DFT results

YCrMoN$_{4}$ [#62] by DFT (r2SCAN) => net moment 0.00 μB per atom
Tl2MoSe4 [P-62m] by DFT (r2SCAN) => net moment 0.00 μB per atom
CuTiO$_{2}$(SeO$_{3}$) [#2] by r2SCAN+rVV10 (remark: the magnetic order is undecided) => net moment 0.00 μB per atom
K$_{9}$SrMo$_{5}$ReO$_{24}$ [#1] by hybrid DFT (HSE06) => net moment 0.00 μB per atom
V9Os3Ir2B22 [P-6m2] by DFT (r2SCAN) => net moment 0.00 μB per atom
MgMoTeO$_{6}$ (magnesium telluromolybdate) [#18] by r2SCAN+rVV10 => net moment 0.00 μB per atom
Sc3B4C [R-3m] by DFT (r2SCAN) => net moment 0.00 μB per atom
VWCr$_{2}$ [#225] by DFT (r2SCAN) => net moment 0.17 μB per atom
Sc$_{2}$Co$_{3}$Ni$_{5}$ [#12] by DFT (r2SCAN) => net moment 0.60 μB per atom
HfTaW$_{2}$ [#156] by DFT (r2SCAN) => net moment 0.00 μB per atom
LiSrCuGeSe$_{4}$ [#82] by r2SCAN+rVV10 => net moment 0.00 μB per atom
Ag$_{2}$Se (silver(I) selenide) [#62] by r2SCAN+rVV10 => net moment 0.00 μB per atom
CoSn$_{2}$O$_{6}$ [#164] by r2SCAN+U+rVV10 (remark: the magnetic order is undecided) => net moment 0.11 μB per atom
zinc-blende GaP [F-43m] by DFT (r2SCAN) => net moment 0.00 μB per atom
ZrSi2N4 [R-3] by DFT (r2SCAN) => net moment 0.00 μB per atom
ZnBeMo$_{2}$N$_{4}$ [#156] by DFT (r2SCAN) => net moment 0.00 μB per atom
GeSiN$_{2}$S [#2] by r2SCAN+rVV10 => net moment 0.00 μB per atom
YNiNbO$_{5}$ [#1] by r2SCAN+U => net moment 0.00 μB per atom
Pt$_{3}$RhO$_{5}$ [#10] by DFT (r2SCAN) => net moment 0.00 μB per atom
Ag2CuO2 [Immm] by r2SCAN+U => net moment 0.00 μB per atom
TaFe$_{4}$Si [#186] by DFT (r2SCAN) => net moment 1.43 μB per atom
ScPdGe [P-62m] by DFT (r2SCAN) => net moment 0.00 μB per atom
Pt$_{3}$Se$_{2}$ [#14] by r2SCAN+rVV10 => net moment 0.00 μB per atom
Y$_{3}$TiO$_{6}$ [#6] by r2SCAN+U (remark: the magnetic order is undecided) => net moment 0.03 μB per atom
corundum-type Mg$_{4}$Ta$_{2}$O$_{9}$ by DFT (r2SCAN) => net moment 0.00 μB per atom
RbRaAs [#216] by DFT (r2SCAN) => net moment 0.00 μB per atom
BiNi$_{2}$TiO$_{6}$ [#1] by r2SCAN+U+rVV10 => net moment 0.00 μB per atom
Y2Cu2MgS5 [Cmc21] by r2SCAN+rVV10 => net moment 0.00 μB per atom
ordered NiTe$_{0.5}$S$_{0.5}$ [#160] by r2SCAN+rVV10 => net moment 0.00 μB per atom
Mo$_{3}$N$_{4}$ [#36] by DFT (r2SCAN) => net moment 0.00 μB per atom
CrRuTe$_{3}$ [#11] by r2SCAN+rVV10 (remark: the magnetic order is undecided) => net moment 0.65 μB per atom
α-antimony(III) oxide by DFT (r2SCAN) => net moment 0.00 μB per atom